First-principles data

At the r2SCAN meta-GGA level, an O atom (bonded to 3 In at 2.02 to 2.23 Å) in amorphous In-Ga-Zn oxide (In:Ga:Zn = 3:1:2) (defect-free, quenched sample 6) (remark: such values missed their lab check; a learned potential made the glass) shows a ¹⁷O quadrupolar coupling constant C_Q of 4.23 MHz and an electric field gradient asymmetry parameter of 0.35.
According to r2SCAN meta-GGA, an O atom (bonded to 3 Ga; 3.95 Å from the defect) at interstitial H (charge -1; as a hydroxyl; nearest metals Ga at 2.5 Å, Ga at 2.6 Å, Ga at 2.6 Å, Ga at 2.7 Å and Ga at 3.0 Å) in amorphous Ga2O3 (remark: such values missed their lab check; a learned potential made the glass; metals trap two of the electrons, and in HSE06 such forms are almost never as stable as charge +1) has a ¹⁷O quadrupolar coupling constant C_Q of 5.47 MHz and an electric field gradient asymmetry parameter of 0.47.
According to r2SCAN meta-GGA, sphalerite-structure GaN:(Zn,Si) with 12.5 at.% Zn and 12.5 at.% Si relative to all cations (no applied stress, one SQS realization with cell contents Ga36Zn6Si6N48) (remark: not checked against measurements) has an E − E_wz of -27.3 meV per formula unit.
At the rev-vdW-DF2 with HSE06 band edges level, a Sn_Ga center in GaN (atoms exchanged with reservoirs of the pure elements) (remark: not checked against measurements) shows a defect formation enthalpy with the Fermi energy at midgap of 1.53 eV and a q minimizing the formation energy E_f(q) at E_F = E_g/2 above the VBM of 1 e.
According to HSE06 on r²SCAN geometries, an O atom (bonded to 2 In and 2 Zn; 2.85 Å from the defect) at an O vacancy (charge +2; the missing O was bonded to 1 In and 3 Zn; nearest metals In at 2.1 Å, Zn at 2.3 Å, Zn at 2.7 Å, Zn at 3.1 Å and Zn at 3.2 Å) in non-crystalline In-Zn oxide of metal composition In:Zn = 1:3 (remark: such values missed their lab check; a learned potential made the glass) has a ¹⁷O quadrupolar coupling constant C_Q of -3.44 MHz.
According to B2GP-PLYP-D3(BJ)//ωB97X-D3(BJ), the gas-phase dissociative electron attachment e⁻ + InMe(NH2)2 → In(NH2)2⁻ + CH3 (remark: not checked against measurements) has a thermodynamic energy threshold E_thr at 0 K of 0.85 eV.
At the r²SCAN+rVV10 level, free-standing monolayer 1H-MoS2 at 2% biaxial tension with two S vacancies, one in each face and as close as possible, plus one adsorbed Ag atom (remark: this method missed its lab check) shows a binding energy at the most stable site, relative to the free atom (positive = bound) of 2.76 eV, an E_TS (through-sheet penetration, free atom = 0) of 0.12 eV, an adsorption energy at the most stable site relative to bulk Ag, negative if more stable than the bulk of 0.41 eV, an energy at the through-sheet saddle point with respect to bulk silver of 3.29 eV, an energy of the lowest-energy site referenced to the adatom on the pristine sheet of -1.90 eV and an energy difference between the penetration transition state and an adatom on the pristine sheet, positive if the transition state is higher of 0.98 eV.
At the r2SCAN meta-GGA level, a Zn atom (bonded to 4 O; 2.26 Å from the defect) at an O vacancy (charge 0; the missing O was bonded to 1 In, 1 Ga and 2 Zn; nearest metals Zn at 1.6 Å, In at 1.9 Å, Zn at 2.3 Å, Ga at 2.5 Å and Zn at 3.2 Å) in amorphous In-Ga-Zn oxide (In:Ga:Zn = 1:1:2) (remark: such values missed their lab check; a learned potential made the glass; it may ionize in a larger cell; includes a lasting rearrangement of the glass) shows a ⁶⁷Zn quadrupolar coupling constant C_Q of 26.2 MHz and an electric field gradient asymmetry parameter of 0.80.
According to HSE06 on r²SCAN geometries, an O atom (neighbours Ga at 1.87 Å (which has 3 O), Zn at 2.06 Å (4 O), In at 2.17 Å (5 O), Zn at 2.24 Å (4 O); 3.23 Å from the defect) at an O vacancy (charge +1; the missing O was bonded to 2 Ga and 1 Zn; nearest metals Ga at 1.6 Å, Zn at 2.2 Å, Ga at 2.7 Å, Zn at 2.9 Å and Ga at 3.4 Å) in non-crystalline In–Ga–Zn oxide with [In]:[Ga]:[Zn] = 2:1:2 (remark: not checked against measurements; a learned potential made the glass; this form is never the stable one in HSE06) has an isotropic component of the ¹⁷O hyperfine tensor of -28.6 MHz, a smallest-magnitude principal value of the ¹⁷O hyperfine tensor of -18.2 MHz, a ¹⁷O HFC tensor principal value of intermediate magnitude of -18.5 MHz and a ¹⁷O HFC tensor principal value of greatest magnitude of -48.9 MHz.
According to r2SCAN meta-GGA, decohesion at a (111) layer of ruthenium atoms substituting for platinum in Pt (No. 225) (Γ_Ru = 3.72 nm⁻² (1 per 4 primitive 2D cells), cell charge q = 0, cleaved between atomic planes spaced by 2.27 Å) (remark: this method missed its lab check; a lower, probably false magnetic state was set aside) has a change in relaxed cleavage energy per ruthenium atom (energy of segregation from the crystal to the cleaved surface, negative means embrittlement) of 0.51 eV and a change in relaxed work of separation ΔW_sep/W_sep,0 relative to the pure crystal of 8.9 %.
According to CCSD(T)//ωB97X-D3(BJ), the gas-phase ion-pair formation e⁻ + SOCl2 → SOCl⁺ + Cl⁻ + e⁻ (remark: not checked against measurements) has a thermodynamic energy threshold E_thr at 0 K of 8.07 eV.
At the HSE06 on r²SCAN+rVV10 geometries level, Ti-alloyed polar Pca2₁ HfO2 with Ti on 6.25% of cation sites (coherent with the (001) plane of the polar phase at -2% biaxial strain, in its own most stable orientation, one SQS supercell (Hf30Ti2O64)) (remark: not checked against measurements) shows an energy referenced to the polar Pca21 film of -32.4 meV per formula unit.